crystal, space group, functional, result
Sr2LaPd9, P6_3/mmc, r²SCAN, ⟨q_Bader⟩(Sr) 1.33 e; ⟨q_Bader⟩(La) 1.69 e; ⟨q_Bader⟩(Pd) -0.48 e
Rb6AlP3, P2_1/m, r2SCAN+rVV10, ⟨q_Bader⟩(Rb) 0.71 e; ⟨q_Bader⟩(Al) 1.88 e; ⟨q_Bader⟩(P) -2.05 e
IO2F, P2_12_12_1, r2SCAN+rVV10, ⟨q_Bader⟩(I) 2.87 e; ⟨q_Bader⟩(O) -1.10 e; ⟨q_Bader⟩(F) -0.67 e
Ca2PdCu3Ge4, P-4m2, r²SCAN, ⟨q_Bader⟩(Ca) 1.42 e; ⟨q_Bader⟩(Pd) -0.68 e; ⟨q_Bader⟩(Cu) -0.27 e; ⟨q_Bader⟩(Ge) -0.33 e
RbSiH, P2_1/m, r2SCAN+rVV10, ⟨q_Bader⟩(Rb) 0.74 e; ⟨q_Bader⟩(Si) 0.02 e; ⟨q_Bader⟩(H) -0.76 e
Y2W2C3, C2/m, r²SCAN, ⟨q_Bader⟩(Y) 1.73 e; ⟨q_Bader⟩(W) 0.96 e; ⟨q_Bader⟩(C) -1.79 e
VRhPdCu, P4mm, r²SCAN, ⟨q_Bader⟩(V) 1.26 e; ⟨q_Bader⟩(Rh) -0.72 e; ⟨q_Bader⟩(Pd) -0.62 e; ⟨q_Bader⟩(Cu) 0.09 e
Hf2CoZn, P4/mmm, r²SCAN, ⟨q_Bader⟩(Hf) 1.25 e; ⟨q_Bader⟩(Co) -1.37 e; ⟨q_Bader⟩(Zn) -1.14 e
Th5AsS4, Immm, r²SCAN, ⟨q_Bader⟩(Th) 1.76 e; ⟨q_Bader⟩(As) -1.90 e; ⟨q_Bader⟩(S) -1.72 e
RhPtSb, F-43m, r²SCAN, ⟨q_Bader⟩(Rh) -0.23 e; ⟨q_Bader⟩(Pt) -0.63 e; ⟨q_Bader⟩(Sb) 0.86 e
Y9AlGe3S21, R3, r²SCAN, ⟨q_Bader⟩(Y) 2.06 e; ⟨q_Bader⟩(Al) 2.36 e; ⟨q_Bader⟩(Ge) 1.44 e; ⟨q_Bader⟩(S) -1.20 e
RhSbTe, P2_13, r²SCAN, ⟨q_Bader⟩(Rh) -0.38 e; ⟨q_Bader⟩(Sb) 0.44 e; ⟨q_Bader⟩(Te) -0.07 e
MnFe2Pd6, C2/m, r²SCAN, ⟨q_Bader⟩(Mn) 0.87 e; ⟨q_Bader⟩(Fe) 0.75 e; ⟨q_Bader⟩(Pd) -0.40 e
Ca2OsO6, P4_2/mnm, r²SCAN, ⟨q_Bader⟩(Ca) 1.63 e; ⟨q_Bader⟩(Os) 3.03 e; ⟨q_Bader⟩(O) -1.05 e
BaRh2Cu, R3m, r²SCAN, ⟨q_Bader⟩(Ba) 1.27 e; ⟨q_Bader⟩(Rh) -0.56 e; ⟨q_Bader⟩(Cu) -0.15 e
Y2CrN3, Immm, r²SCAN, ⟨q_Bader⟩(Y) 1.99 e; ⟨q_Bader⟩(Cr) 1.25 e; ⟨q_Bader⟩(N) -1.74 e